DFT results

* crystalline HfAlN₂/amorphous Al₂O₃, interfacial oxygen 4.5 nm⁻²: r²SCAN with HSE06 band edges (remark: a learned potential made the glass; doubtful) Schottky barrier to the valence band 4.898 eV
* ZrNi₃(10-10)/SiS₂(110): r²SCAN+rVV10 minimum atom–atom distance between film and substrate 2.07 Å, interfacial dipole shift -0.35 eV
* HfS₃/MoSTe heterobilayer: r²SCAN+rVV10 with HSE06 band edges (remark: unreliable, as it has next to no gap; this method failed a lab check: barrier for holes) valence band offset (MoSTe relative to HfS₃) 1.520 eV
* Y₃Ge₄(001)/Mg₂Ge(111): r²SCAN+rVV10 minimum atom–atom distance between film and substrate 2.60 Å, interfacial dipole shift -0.11 eV
* Te in place of Si at the interface of TiSi(001) on Si(111), 1.95×10¹⁴ per cm²: HSE (remark: this method puts another site lower; a lone dopant may differ; an idealized interface; the same calculation in r2SCAN failed its lab check) ΔΦ_Bn (doped − undoped) -0.20 eV
* W(110)/WO₃(−101) interface: r²SCAN+rVV10 interlayer distance at the interface 1.39 Å
* BP(001) with a LaSi₂ overlayer: r²SCAN interface energy per unit area 0.19 J m-2
* Si(110) with an AlAs(110) overlayer, coincidence cell 3: HSE (remark: this method missed its lab check) valence band offset (AlAs relative to Si) -0.48 eV, conduction band offset (AlAs relative to Si) 0.37 eV
* BaNiO₃(11-20) with a rhombohedral Ga₂O₃(10-11) overlayer: r²SCAN+rVV10 with HSE06 band edges valence band offset (Ga₂O₃ relative to BaNiO₃) -0.40 eV, conduction band offset (Ga₂O₃ relative to BaNiO₃) 1.03 eV
* Si(110) with a TaSi₂ overlayer, with interfacial Mo: r²SCAN with HSE06 band edges (remark: this method failed its lab check) Schottky barrier to the conduction band 0.48 eV, Schottky barrier to the valence band 0.64 eV
* Nb(111)/trigonal La₂O₃(0001): r²SCAN+rVV10 (remark: this method failed a lab check: work of separation) work per unit area to separate the interface into two free surfaces 1.79 J m-2
* BaPd(010)/MgGeO₃(110): r²SCAN+rVV10 (remark: this method failed a lab check: work of separation) work per unit area to separate the interface into two free surfaces 0.76 J m-2
* MoTe2 on In2Se3-tet: r²SCAN+rVV10 with HSE06 band edges conduction band offset (MoTe₂ relative to In₂Se₃-tet) 0.242 eV
* GaSb(001) with an YSi overlayer: r²SCAN interface energy per unit area -0.05 J m-2
* amorphous Y₀.₈Ta₀.₂O₁.₇ on Si₃Ge: r²SCAN with hybrid band edges (remark: a learned potential made the glass; this method failed its lab check) conduction band offset (Y₀.₈Ta₀.₂O₁.₇ minus Si₃Ge) 1.748 eV, valence band offset (barrier for holes from Si₃Ge into Y₀.₈Ta₀.₂O₁.₇) 3.175 eV
* V₂AlC(0001)/ZrCoBi(110): r²SCAN+rVV10 minimum atom–atom distance between film and substrate 2.41 Å, interfacial dipole shift 1.28 eV
* InAs on (001) GaSb with Al substitution for Ga at the interface, 1.33×10¹⁴/cm²: r²SCAN interface segregation energy with respect to a bulk-like site in GaSb -0.02 eV, change in the band offsets of InAs relative to GaSb -0.01 eV
* Ir(111)/ZnAl₂O₄(001) interface: r²SCAN+rVV10 interlayer distance at the interface 1.96 Å
* AlB2-type YSi₂(11-20)/Cu₃AsS₄(010) interface: r²SCAN+rVV10 with HSE06 band edges (remark: this method failed a lab check: a barrier's change between two metals on one substrate) Schottky barrier to the conduction band 0.50 eV, Schottky barrier to the valence band 0.47 eV
* P4/mmm TiAl(101) on P63/mmc ScAl3C3(0001): r²SCAN+rVV10 (remark: this method failed a lab check: work of separation) work per unit area to separate the interface into two free surfaces 1.42 J m-2
* Ca on ZnO(000-1): r²SCAN interface energy per unit area -7.11 J m-2
* La3Os on amorphous ZrO2: r²SCAN with HSE06 band edges (remark: a learned potential made the glass; doubtful) Schottky barrier to the valence band 4.359 eV
* PrCd(100)/tetragonal ZrO₂(100) interface: r²SCAN+rVV10 with HSE06 band edges (remark: this method failed a lab check: a barrier's change between two metals on one substrate; 4f levels left out) Schottky barrier to the conduction band 0.89 eV, Schottky barrier to the valence band 4.80 eV
* Cu(111)/Sc₂Si₂O₇(110) interface: r²SCAN+rVV10 interlayer distance at the interface 2.08 Å
* Pmn21 Ag3PS4(010) on P21/m PbTi3O7(001): r²SCAN+rVV10 work per unit area to separate the interface into two free surfaces 0.66 J m-2, minimum atom–atom distance between film and substrate 2.38 Å, interfacial dipole shift -0.25 eV
* InGaAs₂(001) with a CuAl overlayer: r²SCAN with HSE06 band edges (remark: this method failed its lab check) Schottky barrier to the conduction band -0.15 eV, Schottky barrier to the valence band 0.67 eV
* Pt(111) on MoO2(010) (tugarinovite structure): r²SCAN+rVV10 (remark: this method failed its lab check) reversible work per unit area to separate the interface into two free surfaces 0.96 J m-2, interfacial work of adhesion (bounded above by 2γ of the metal) 0.96 J m-2, contact angle θ 123 °
* BaAg₂(112)/TiO₂(100) [P4₂/mnm]: r²SCAN+rVV10 minimum atom–atom distance between film and substrate 2.29 Å, interfacial dipole shift -2.86 eV
* Si(110) with a LuSi overlayer, with interfacial Sb: r²SCAN with HSE06 band edges (remark: this method failed its lab check) Schottky barrier to the conduction band 0.29 eV, Schottky barrier to the valence band 0.83 eV
* TmIn₃(100)/Si₂CN₄(100): r²SCAN+rVV10 (remark: this method failed a lab check: work of separation) work per unit area to separate the interface into two free surfaces 1.66 J m-2
* VRh₃(100)/HgIn(01-12): r²SCAN+rVV10 work per unit area to separate the interface into two free surfaces 2.89 J m-2, minimum atom–atom distance between film and substrate 2.65 Å, work function difference (VRh₃ minus HgIn) 0.73 eV
* AlGaAs₂(100) [zincblende (110)] with a GaAs(110) overlayer: r²SCAN+rVV10 with HSE06 band edges (remark: not checked against measurements) valence band offset (GaAs relative to AlGaAs₂) 0.30 eV, conduction band offset (GaAs relative to AlGaAs₂) -0.14 eV [observed: the interface of GaAs with Ga0.5Al0.5As: valence band offset = 210 meV (GaAs's edge is the higher, deduced from modulation-doped p-channel heterojunction)]